DFT results

Within r2SCAN meta-GGA, BaCa2LaIr [P4/mmm] is found to have a mean imaginary relative permittivity ε″ due to interband transitions in the 800–2500 nm range of 31.1, a spectrally averaged (700–1350 nm) volume-normalised absorption of a small nanosphere in water of 7.2 μm² per μm³ and a spectrally averaged (400–700 nm) volume-normalised absorption of a small nanosphere in water of 31.1 μm² per μm³. SrPd2Al2 [I4/mmm] was studied in r2SCAN meta-GGA, where its mean imaginary relative permittivity ε″ due to interband transitions in the 800–2500 nm range equals 31.9, its spectrally averaged (700–1350 nm) volume-normalised absorption of a small nanosphere in water equals 3.7 μm² per μm³ and its spectrally averaged (400–700 nm) volume-normalised absorption of a small nanosphere in water equals 43.8 μm² per μm³.